[Boltzmann equation in r²SCAN+rVV10] Ag2MgSnTe4 (No. 82), temperature: 300: Tr(κ_L)/3 at room temperature from DFT (r2SCAN) and the Boltzmann transport equation = 1.06 W/(m·K), 300 K lattice thermal conductivity (LTC) in the lowest-κ direction from r2SCAN Boltzmann transport calculations = 1.04 W/(m·K), lattice thermal conductivity anisotropy ratio κ_max/κ_min at room temperature (BTE, r2SCAN) = 1.04, ⟨Γ/ω⟩ (phonon BTE, r2SCAN, 300 K) = 4.78 %, fraction of the phonon thermal conductivity carried by interband tunneling at room temperature (r2SCAN BTE) = 7.45 %
[Boltzmann equation in r²SCAN+rVV10] VO(OH) (No. 36), temperature: 300 (remark: without scattering by spins): Tr(κ_L)/3 at room temperature from DFT (r2SCAN) and the Boltzmann transport equation = 19.73 W/(m·K), lowest directional κ_L at room temperature (r2SCAN+vdW) = 5.51 W/(m·K), lattice thermal conductivity anisotropy ratio κ_max/κ_min at room temperature (BTE, r2SCAN) = 4.99
[Boltzmann equation in r²SCAN] CsAsOF2 (No. 19), temperature: 300: Tr(κ_L)/3 at room temperature from DFT (r2SCAN) and the Boltzmann transport equation = 0.81 W/(m·K), 300 K lattice thermal conductivity (LTC) in the lowest-κ direction from r2SCAN Boltzmann transport calculations = 0.45 W/(m·K), lattice thermal conductivity anisotropy ratio κ_max/κ_min at room temperature (BTE, r2SCAN) = 2.39, mean phonon Γ/ω (r2SCAN, 300 K) = 7.2 %, proportion of the phonon thermal conductivity due to interband tunnelling at room temperature in r2SCAN = 29 %
[Boltzmann equation in r²SCAN] RbGe3As3 (No. 62), temperature: 300: Tr(κ_L)/3 at room temperature from DFT (r2SCAN) and the Boltzmann transport equation = 2.13 W/(m·K), 300 K lattice thermal conductivity (LTC) in the lowest-κ direction from r2SCAN Boltzmann transport calculations = 0.44 W/(m·K), lattice thermal conductivity anisotropy ratio κ_max/κ_min at room temperature (BTE, r2SCAN) = 11.16, ⟨Γ/ω⟩ (phonon BTE, r2SCAN, 300 K) = 1.48 %, fraction of the phonon thermal conductivity carried by interband tunneling at room temperature (r2SCAN BTE) = 3.72 %
[Boltzmann equation in r²SCAN] B1 AlN, temperature: 300, grain: 20: Tr(κ_L)/3 at room temperature from DFT (r2SCAN) and the Boltzmann transport equation = 75.32 W/(m·K), 300 K lattice thermal conductivity (LTC) in the lowest-κ direction from r2SCAN Boltzmann transport calculations = 75.32 W/(m·K), lattice thermal conductivity anisotropy ratio κ_max/κ_min at room temperature (BTE, r2SCAN) = 1.00, ⟨Γ/ω⟩ (phonon BTE, r2SCAN, 300 K) = 0.81 %, fraction of the phonon thermal conductivity carried by interband tunneling at room temperature (r2SCAN BTE) = 0.81 %, average lattice thermal conductivity at room temperature for a grain size of 20 nm (r2SCAN) = 22.6 W/(m·K) [experiment: AlN (P63mc): thermal conductivity 285 W/(m K) (300 K)]
[Boltzmann equation in r²SCAN] calcite-type AlBO3, temperature: 300: Tr(κ_L)/3 at room temperature from DFT (r2SCAN) and the Boltzmann transport equation = 44.32 W/(m·K), 300 K lattice thermal conductivity (LTC) in the lowest-κ direction from r2SCAN Boltzmann transport calculations = 42.53 W/(m·K), lattice thermal conductivity anisotropy ratio κ_max/κ_min at room temperature (BTE, r2SCAN) = 1.06, ⟨Γ/ω⟩ (phonon BTE, r2SCAN, 300 K) = 0.50 %, fraction of the phonon thermal conductivity carried by interband tunneling at room temperature (r2SCAN BTE) = 1.00 %
[Boltzmann equation in r²SCAN] PbTaO3F (P21/c), temperature: 300: Tr(κ_L)/3 at room temperature from DFT (r2SCAN) and the Boltzmann transport equation = 0.87 W/(m·K), 300 K lattice thermal conductivity (LTC) in the lowest-κ direction from r2SCAN Boltzmann transport calculations = 0.78 W/(m·K), lattice thermal conductivity anisotropy ratio κ_max/κ_min at room temperature (BTE, r2SCAN) = 1.20, mean phonon Γ/ω (r2SCAN, 300 K) = 4.9 %, proportion of the phonon thermal conductivity due to interband tunnelling at room temperature in r2SCAN = 53 %
[Boltzmann equation in r²SCAN] Na2InGaGe4 (Cc), temperature: 300: Tr(κ_L)/3 at room temperature from DFT (r2SCAN) and the Boltzmann transport equation = 1.38 W/(m·K), 300 K lattice thermal conductivity (LTC) in the lowest-κ direction from r2SCAN Boltzmann transport calculations = 1.28 W/(m·K), lattice thermal conductivity anisotropy ratio κ_max/κ_min at room temperature (BTE, r2SCAN) = 1.21, ⟨Γ/ω⟩ (phonon BTE, r2SCAN, 300 K) = 3.48 %, fraction of the phonon thermal conductivity carried by interband tunneling at room temperature (r2SCAN BTE) = 16.04 %
[Boltzmann equation in r²SCAN] Ge13Se3 (No. 63), temperature: 300 (remark: without scattering by electrons): Tr(κ_L)/3 at room temperature from DFT (r2SCAN) and the Boltzmann transport equation = 5.90 W/(m·K)
[Boltzmann equation in r²SCAN] Cu3Au3Nb2Te8 (No. 160), temperature: 300: Tr(κ_L)/3 at room temperature from DFT (r2SCAN) and the Boltzmann transport equation = 1.99 W/(m·K), 300 K lattice thermal conductivity (LTC) in the lowest-κ direction from r2SCAN Boltzmann transport calculations = 1.94 W/(m·K), lattice thermal conductivity anisotropy ratio κ_max/κ_min at room temperature (BTE, r2SCAN) = 1.07, ⟨Γ/ω⟩ (phonon BTE, r2SCAN, 300 K) = 2.55 %, fraction of the phonon thermal conductivity carried by interband tunneling at room temperature (r2SCAN BTE) = 2.54 %
[Boltzmann equation in r²SCAN+rVV10] Al3SbTe3 (Amm2), temperature: 300: Tr(κ_L)/3 at room temperature from DFT (r2SCAN) and the Boltzmann transport equation = 3.81 W/(m·K), lowest directional κ_L at room temperature (r2SCAN+vdW) = 2.01 W/(m·K), κ_L,max/κ_L,min (r2SCAN+vdW, 300 K) = 3.2, mean relative phonon linewidth at room temperature (dispersion-corrected r2SCAN) = 1.0 %, fraction of the phonon thermal conductivity carried by interband tunneling at room temperature (r2SCAN BTE) = 1.00 %
[Boltzmann equation in r²SCAN+rVV10] AuSbTe (No. 15), temperature: 300: Tr(κ_L)/3 at room temperature from DFT (r2SCAN) and the Boltzmann transport equation = 2.37 W/(m·K), 300 K lattice thermal conductivity (LTC) in the lowest-κ direction from r2SCAN Boltzmann transport calculations = 1.29 W/(m·K), lattice thermal conductivity anisotropy ratio κ_max/κ_min at room temperature (BTE, r2SCAN) = 2.53, ⟨Γ/ω⟩ (phonon BTE, r2SCAN, 300 K) = 1.10 %, fraction of the phonon thermal conductivity carried by interband tunneling at room temperature (r2SCAN BTE) = 2.93 %
[Boltzmann equation in r²SCAN+rVV10] BaDyAgTe3 (No. 63), temperature: 300: Tr(κ_L)/3 at room temperature from DFT (r2SCAN) and the Boltzmann transport equation = 1.37 W/(m·K), 300 K lattice thermal conductivity (LTC) in the lowest-κ direction from r2SCAN Boltzmann transport calculations = 0.94 W/(m·K), lattice thermal conductivity anisotropy ratio κ_max/κ_min at room temperature (BTE, r2SCAN) = 2.05, mean relative phonon linewidth at room temperature (dispersion-corrected r2SCAN) = 2.2 %, off-diagonal share of the phonon thermal conductivity at room temperature (r2SCAN including dispersion interactions) = 8.00 %
[Boltzmann equation in r²SCAN] Sr4PtAs2 (No. 122), temperature: 300: Tr(κ_L)/3 at room temperature from DFT (r2SCAN) and the Boltzmann transport equation = 1.07 W/(m·K), 300 K lattice thermal conductivity (LTC) in the lowest-κ direction from r2SCAN Boltzmann transport calculations = 1.00 W/(m·K), lattice thermal conductivity anisotropy ratio κ_max/κ_min at room temperature (BTE, r2SCAN) = 1.20, ⟨Γ/ω⟩ (phonon BTE, r2SCAN, 300 K) = 2.34 %, fraction of the phonon thermal conductivity carried by interband tunneling at room temperature (r2SCAN BTE) = 20.51 %
[Boltzmann equation in r²SCAN+rVV10] YIn7N8 (P3m1), temperature: 300, grain: 20: Tr(κ_L)/3 at room temperature from DFT (r2SCAN) and the Boltzmann transport equation = 49.33 W/(m·K), 300 K lattice thermal conductivity (LTC) in the lowest-κ direction from r2SCAN Boltzmann transport calculations = 46.54 W/(m·K), lattice thermal conductivity anisotropy ratio κ_max/κ_min at room temperature (BTE, r2SCAN) = 1.18, ⟨Γ/ω⟩ (phonon BTE, r2SCAN, 300 K) = 0.30 %, average lattice thermal conductivity at room temperature for a grain size of 20 nm (r2SCAN+rVV10) = 8.55 W/(m·K)
[Boltzmann equation in r²SCAN+rVV10] AgAl3Sb2Te2 (No. 115), temperature: 300: Tr(κ_L)/3 at room temperature from DFT (r2SCAN) and the Boltzmann transport equation = 3.59 W/(m·K), lowest directional κ_L at room temperature (r2SCAN+vdW) = 1.33 W/(m·K), κ_L,max/κ_L,min (r2SCAN+vdW, 300 K) = 3.5, mean relative phonon linewidth at room temperature (dispersion-corrected r2SCAN) = 1.5 %, fraction of the phonon thermal conductivity carried by interband tunneling at room temperature (r2SCAN BTE) = 1.82 %
[Boltzmann equation in r²SCAN+rVV10] CuCdAuSiTe4 (No. 82), temperature: 300: Tr(κ_L)/3 at room temperature from DFT (r2SCAN) and the Boltzmann transport equation = 0.68 W/(m·K), 300 K lattice thermal conductivity (LTC) in the lowest-κ direction from r2SCAN Boltzmann transport calculations = 0.64 W/(m·K), lattice thermal conductivity anisotropy ratio κ_max/κ_min at room temperature (BTE, r2SCAN) = 1.09, ⟨Γ/ω⟩ (phonon BTE, r2SCAN, 300 K) = 5.44 %, fraction of the phonon thermal conductivity carried by interband tunneling at room temperature (r2SCAN BTE) = 15.75 %
[Boltzmann equation in r²SCAN+rVV10] BiIrTe (P213), temperature: 300: Tr(κ_L)/3 at room temperature from DFT (r2SCAN) and the Boltzmann transport equation = 13.66 W/(m·K), 300 K lattice thermal conductivity (LTC) in the lowest-κ direction from r2SCAN Boltzmann transport calculations = 13.66 W/(m·K), lattice thermal conductivity anisotropy ratio κ_max/κ_min at room temperature (BTE, r2SCAN) = 1.00, ⟨Γ/ω⟩ (phonon BTE, r2SCAN, 300 K) = 0.26 %, fraction of the phonon thermal conductivity carried by interband tunneling at room temperature (r2SCAN BTE) = 0.47 %
[Boltzmann equation in r²SCAN] CsIn(TeO3)BrCl (No. 14), temperature: 300: Tr(κ_L)/3 at room temperature from DFT (r2SCAN) and the Boltzmann transport equation = 0.55 W/(m·K), 300 K lattice thermal conductivity (LTC) in the lowest-κ direction from r2SCAN Boltzmann transport calculations = 0.31 W/(m·K), lattice thermal conductivity anisotropy ratio κ_max/κ_min at room temperature (BTE, r2SCAN) = 2.96, ⟨Γ/ω⟩ (phonon BTE, r2SCAN, 300 K) = 3.96 %, fraction of the phonon thermal conductivity carried by interband tunneling at room temperature (r2SCAN BTE) = 25.52 %
[Boltzmann equation in r²SCAN] Al4Si4C7 (No. 166), temperature: 300: Tr(κ_L)/3 at room temperature from DFT (r2SCAN) and the Boltzmann transport equation = 70.48 W/(m·K), 300 K lattice thermal conductivity (LTC) in the lowest-κ direction from r2SCAN Boltzmann transport calculations = 44.17 W/(m·K), lattice thermal conductivity anisotropy ratio κ_max/κ_min at room temperature (BTE, r2SCAN) = 1.89, mean phonon Γ/ω (r2SCAN, 300 K) = 0.5 %, proportion of the phonon thermal conductivity due to interband tunnelling at room temperature in r2SCAN = 1.00 %
[Boltzmann equation in r²SCAN+rVV10] BaCu2SnTe2Se2 (No. 152), temperature: 300: Tr(κ_L)/3 at room temperature from DFT (r2SCAN) and the Boltzmann transport equation = 0.98 W/(m·K), 300 K lattice thermal conductivity (LTC) in the lowest-κ direction from r2SCAN Boltzmann transport calculations = 0.95 W/(m·K), lattice thermal conductivity anisotropy ratio κ_max/κ_min at room temperature (BTE, r2SCAN) = 1.05, ⟨Γ/ω⟩ (phonon BTE, r2SCAN, 300 K) = 3.67 %, fraction of the phonon thermal conductivity carried by interband tunneling at room temperature (r2SCAN BTE) = 18.11 %
[Boltzmann equation in r²SCAN+rVV10] ordered Hg0.5Cd0.25Zn0.25S (No. 111), temperature: 300: Tr(κ_L)/3 at room temperature from DFT (r2SCAN) and the Boltzmann transport equation = 1.04 W/(m·K), 300 K lattice thermal conductivity (LTC) in the lowest-κ direction from r2SCAN Boltzmann transport calculations = 0.73 W/(m·K), lattice thermal conductivity anisotropy ratio κ_max/κ_min at room temperature (BTE, r2SCAN) = 1.61, mean relative phonon linewidth at room temperature (dispersion-corrected r2SCAN) = 4.3 %, fraction of the phonon thermal conductivity carried by interband tunneling at room temperature (r2SCAN BTE) = 12.66 %
[Boltzmann equation in r²SCAN] Cu2SiTe3 (No. 9), temperature: 300: Tr(κ_L)/3 at room temperature from DFT (r2SCAN) and the Boltzmann transport equation = 6.38 W/(m·K), 300 K lattice thermal conductivity (LTC) in the lowest-κ direction from r2SCAN Boltzmann transport calculations = 6.19 W/(m·K), lattice thermal conductivity anisotropy ratio κ_max/κ_min at room temperature (BTE, r2SCAN) = 1.08, ⟨Γ/ω⟩ (phonon BTE, r2SCAN, 300 K) = 1.30 %
[Boltzmann equation in r²SCAN+rVV10] MoTeSe (No. 164), temperature: 300: Tr(κ_L)/3 at room temperature from DFT (r2SCAN) and the Boltzmann transport equation = 22.93 W/(m·K), 300 K lattice thermal conductivity (LTC) in the lowest-κ direction from r2SCAN Boltzmann transport calculations = 2.15 W/(m·K), lattice thermal conductivity anisotropy ratio κ_max/κ_min at room temperature (BTE, r2SCAN) = 15.51, ⟨Γ/ω⟩ (phonon BTE, r2SCAN, 300 K) = 0.36 %, fraction of the phonon thermal conductivity carried by interband tunneling at room temperature (r2SCAN BTE) = 0.13 %
[Boltzmann equation in r²SCAN] AlWO4 (No. 12), temperature: 300: Tr(κ_L)/3 at room temperature from DFT (r2SCAN) and the Boltzmann transport equation = 32.73 W/(m·K), 300 K lattice thermal conductivity (LTC) in the lowest-κ direction from r2SCAN Boltzmann transport calculations = 19.36 W/(m·K), lattice thermal conductivity anisotropy ratio κ_max/κ_min at room temperature (BTE, r2SCAN) = 2.32, ⟨Γ/ω⟩ (phonon BTE, r2SCAN, 300 K) = 0.88 %, fraction of the phonon thermal conductivity carried by interband tunneling at room temperature (r2SCAN BTE) = 1.47 %
[Boltzmann equation in r²SCAN] ordered ZnSb1.5As0.5 (No. 14), temperature: 300: Tr(κ_L)/3 at room temperature from DFT (r2SCAN) and the Boltzmann transport equation = 5.66 W/(m·K), 300 K lattice thermal conductivity (LTC) in the lowest-κ direction from r2SCAN Boltzmann transport calculations = 4.49 W/(m·K), lattice thermal conductivity anisotropy ratio κ_max/κ_min at room temperature (BTE, r2SCAN) = 1.65, ⟨Γ/ω⟩ (phonon BTE, r2SCAN, 300 K) = 1.16 %, fraction of the phonon thermal conductivity carried by interband tunneling at room temperature (r2SCAN BTE) = 2.29 %
[Boltzmann equation in r²SCAN] ordered Co2Sn1.5Ge1.5Te3 (No. 148), temperature: 300: Tr(κ_L)/3 at room temperature from DFT (r2SCAN) and the Boltzmann transport equation = 3.40 W/(m·K), 300 K lattice thermal conductivity (LTC) in the lowest-κ direction from r2SCAN Boltzmann transport calculations = 3.24 W/(m·K), lattice thermal conductivity anisotropy ratio κ_max/κ_min at room temperature (BTE, r2SCAN) = 1.15, ⟨Γ/ω⟩ (phonon BTE, r2SCAN, 300 K) = 0.72 %, fraction of the phonon thermal conductivity carried by interband tunneling at room temperature (r2SCAN BTE) = 5.24 %
[Boltzmann equation in r²SCAN] HfZr2N4 (No. 12), temperature: 300: Tr(κ_L)/3 at room temperature from DFT (r2SCAN) and the Boltzmann transport equation = 9.31 W/(m·K), minimum over directions of the r2SCAN lattice thermal conductivity (LTC) at room temperature = 5.96 W/(m·K), maximum-to-minimum directional phonon thermal conductivity ratio at room temperature from the r²SCAN functional = 2.5, mean phonon Γ/ω (r2SCAN, 300 K) = 2.0 %, fraction of the phonon thermal conductivity carried by interband tunneling at room temperature (r2SCAN BTE) = 5.76 %
[Boltzmann equation in r²SCAN] Mg3Ga2SiO8 (P4332), temperature: 300: Tr(κ_L)/3 at room temperature from DFT (r2SCAN) and the Boltzmann transport equation = 29.48 W/(m·K), minimum over directions of the r2SCAN lattice thermal conductivity (LTC) at room temperature = 29.5 W/(m·K), lattice thermal conductivity anisotropy ratio κ_max/κ_min at room temperature (BTE, r2SCAN) = 1.00, ⟨Γ/ω⟩ (phonon BTE, r2SCAN, 300 K) = 0.72 %, fraction of the phonon thermal conductivity carried by interband tunneling at room temperature (r2SCAN BTE) = 4.68 %
[Boltzmann equation in r²SCAN] Sr3Mg3Mn2Pt4O18 (No. 12), temperature: 300 (remark: without scattering by spins): Tr(κ_L)/3 at room temperature from DFT (r2SCAN) and the Boltzmann transport equation = 8.91 W/(m·K), minimum over directions of the r2SCAN lattice thermal conductivity (LTC) at room temperature = 2.59 W/(m·K), maximum-to-minimum directional phonon thermal conductivity ratio at room temperature from the r²SCAN functional = 4.7
[Boltzmann equation in r²SCAN+rVV10] Te2S (No. 5), temperature: 300: Tr(κ_L)/3 at room temperature from DFT (r2SCAN) and the Boltzmann transport equation = 2.20 W/(m·K), 300 K lattice thermal conductivity (LTC) in the lowest-κ direction from r2SCAN Boltzmann transport calculations = 1.20 W/(m·K), lattice thermal conductivity anisotropy ratio κ_max/κ_min at room temperature (BTE, r2SCAN) = 2.84, ⟨Γ/ω⟩ (phonon BTE, r2SCAN, 300 K) = 1.95 %, fraction of the phonon thermal conductivity carried by interband tunneling at room temperature (r2SCAN BTE) = 1.51 %
[Boltzmann equation in r²SCAN] AgCuZn2Au2Si2Te8 (No. 81), temperature: 300: Tr(κ_L)/3 at room temperature from DFT (r2SCAN) and the Boltzmann transport equation = 0.58 W/(m·K), ⟨Γ/ω⟩ (phonon BTE, r2SCAN, 300 K) = 6.30 %, fraction of the phonon thermal conductivity carried by interband tunneling at room temperature (r2SCAN BTE) = 22.80 %